DFT results

Calculations on an O atom (bonded to 3 Ga at 1.85 to 1.97 Å) in Ga2O3 with an amorphous structure (defect-free, melt-quenched sample 6) with LAK on r2SCAN geometries (remark: such values missed their lab check; a learned potential made the glass; the sign means little, as η is near 1) yield a ¹⁷O quadrupole coupling constant (C_Q) of -3.57 MHz. With r2SCAN, we obtain for an O atom (of a hydroxyl; neighbours Zn at 2.10 Å (which has 4 O), In at 2.25 Å (5 O), In at 2.28 Å (6 O); H at 0.973 Å; 0.97 Å from the defect) at interstitial H (charge -1; as a hydroxyl; nearest metals Zn at 2.3 Å, In at 2.6 Å, In at 2.6 Å, Zn at 2.9 Å and In at 3.0 Å) in a-In–Ga–Zn–O with cation ratio In:Ga:Zn = 4:1:1 (remark: not checked against measurements; a learned potential made the glass; it may ionize in a larger cell; metals trap two of the electrons, and in HSE06 such forms are almost never as stable as charge +1; without the cell's charged background, about 0.2 eV higher per unit of positive charge; with the core hole its sign may differ) an O 1s binding energy shift without final-state effects, relative to the O average in the defect-free film of 0.94 eV and a ΔEB(O 1s, initial state) with respect to the same site in the defect-free cell of 0.53 eV. With r2SCAN, we obtain for the Zr-vacancy pair (Zr(Sc)–Vac(O)) in C-type scandium oxide (lowest-energy configuration for each charge state) (remark: not checked against measurements) a lowest eigenvalue of the elastic dipole tensor in charge state +1, with the Fermi level at the VBM (positive for lattice expansion) of 0.9 eV, an elastic dipole tensor, middle principal component, q = +1, EF at VBM, positive if the defect expands the lattice of 2.4 eV and a largest principal elastic dipole component, q = +1, Fermi level referenced to and set at the VBM (positive sign for lattice dilation) of 3.1 eV. With r2SCAN molecular dynamics, we obtain for one impact of a neutral 25 eV Xe atom on bare Si(100), with buckled dimers (p(2×2)) (incident along the normal, aimed at a point 0.1 Å from the highest Si atom, on a line that passes 0.10 Å from Si at the top and 1.82 Å from Si 1.4 Å below the top, slab at 0 K, depths below the host's highest atom, negative above it) (remark: one trajectory, not a mean) a ΔE_pot(t = 1.3 fs) of 0.00 eV, a ΔE_pot(t = 11.6 fs) of 0.11 eV, a ΔE_pot(t = 22.4 fs) of 0.68 eV, a ΔE_pot(t = 33.4 fs) of 2.06 eV, a ΔE_pot(t = 45.1 fs) of 4.07 eV and a ΔE_pot(t = 47.6 fs) of 4.22 eV. With harmonic transition-state theory on r2SCAN+rVV10//rev-vdW-DF2, we obtain for the reaction ScI3* → ScI2* + I* on Al/Sc-terminated Al3Sc(111) precovered with 3.4 CH3CH(CH2)CH3 per nm² (1.16 nm² cell) (remark: the same calculation in rev-vdW-DF2 missed its lab check on clean surfaces' barriers; the layer rearranges into a higher form than its reference, and a lower one may exist; the barrier may be too high, as the path starts above the reactants' lowest state; the saddle has no imaginary mode on a rigid slab; may be too fast, as any rise to the separated fragments isn't counted) a base-10 logarithm of the forward reaction rate constant in s⁻¹ at 200 °C of 7.3, a base-10 logarithm of the forward reaction rate constant in s⁻¹ at 300 °C of 8.2 and a base-10 logarithm of the forward reaction rate constant in s⁻¹ at 400 °C of 8.8. Calculations on SiH3CH3 adsorbed on Si-terminated CoSi2(111) precovered with 2.7 Me-amd per nm² (1.49 nm² cell, Me-amd: N,N'-dimethylacetamidinate) with rev-vdW-DF2 (remark: this method missed its lab check on clean surfaces; the layer rearranges into a lower form than its reference; the layer has a lower arrangement that the search missed) yield a ΔE_ads (negative for stable adsorption) of -0.46 eV. Calculations on an O atom (neighbours Ga at 1.92 Å (which has 5 O), Zn at 2.07 Å (4 O), In at 2.14 Å (5 O), Zn at 2.22 Å (5 O)) in a-In–Ga–Zn–O with cation ratio In:Ga:Zn = 3:1:2 (quenched structure 6, no defects, broadening of 1 eV, energy axis shifted so the ZnO peak matches experiment) with r2SCAN with half a core hole (remark: such values missed their lab check; a learned potential made the glass) yield an onset energy of the oxygen K-edge NEXAFS spectrum at the 0.25 Mb level of 531.81 eV, a center of gravity of the O K-edge absorption from 528 to 548 eV of 538.41 eV, a photon energy of the 1st of 3 absorption maxima at the oxygen K edge of 535.3 eV, a position of the 2nd of 3 oxygen K-edge absorption peaks of 539.6 eV and an energy of the 3rd of 3 absorption maxima at the oxygen K edge of 545.9 eV. With r2SCAN, we obtain for N diffusion along the coincidence interface of Cu(111) with bcc Ta(110) (domain matching at 14:10 surface unit cells, 10.2° twist, Ta carrying strains of 3.1% and -2.7%) (remark: this method missed its lab check; an idealized interface; the defect probably lies lower away from the interface) a solute segregation energy from the preferred site in bulk copper (negative for binding) of -4.50 eV. With r2SCAN+rVV10, we obtain for the ligand transfer F* + TiCl4 → Cl* + TiFCl3, which hands Cl to a top La atom (originally bonded to 9 F; already with 2 Cl in place of as many F) on LaF3(0001) surface (surface unit cell of 1.33 nm²) a ZPE correction to the adsorption energy before reaction of 0.03 eV. With HSE06 on r2SCAN+rVV10 geometries, we obtain for an α-In2Se3-type monolayer of GaInTe3 (Te-Ga-Te-In-Te from the bottom) (relaxed from a polar start, fourfold metal below and sixfold above) (remark: not checked against measurements) a 2D polarization Pz (+z upward, normal to the layers) of -9.15 pC/m and an electrostatic potential jump across the slab, top minus bottom vacuum of -1.033 V. Calculations on a Ga atom (with a share of the trapped electrons; neighbours O at 1.90, 2.07 and 2.23 Å; nearest metal Ga at 2.99 Å; 1.5 Å from the defect) at an O vacancy (charge 0; the missing O was bonded to 3 Ga; nearest metals Ga at 1.5 Å, Ga at 2.0 Å, Ga at 2.1 Å, In at 3.5 Å and Ga at 3.7 Å) in a-In-Ga-O (cation ratio In:Ga = 1:5) with HSE06 ΔSCF on r2SCAN geometries (remark: not checked against measurements; a learned potential made the glass) yield a Ga 2p binding energy relative to the average for gallium in the defect-free film of -0.76 eV. Calculations on an O atom (neighbours Ga at 1.83 Å (which has 4 O), Zn at 1.97 Å (4 O), In at 2.10 Å (4 O); 3.11 Å from the defect) at an O vacancy holding one H (charge 0; as H on metal; the missing O was bonded to 1 In and 2 Ga; nearest metals Ga at 1.8 Å, Ga at 2.0 Å, In at 2.4 Å, Zn at 3.3 Å and In at 3.6 Å) in amorphous In-Ga-Zn oxide (In:Ga:Zn = 1:3:2) with HSE06 on r2SCAN geometries (remark: not checked against measurements; a learned potential made the glass; this form is never the stable one in HSE06) yield an oxygen-17 isotropic hyperfine coupling (HFC) of -72.2 MHz, a ¹⁷O HFC tensor principal value of least magnitude of -59.4 MHz, a principal ¹⁷O hyperfine coupling constant of intermediate magnitude of -59.6 MHz and a largest-magnitude principal value of the ¹⁷O hyperfine tensor of -97.5 MHz.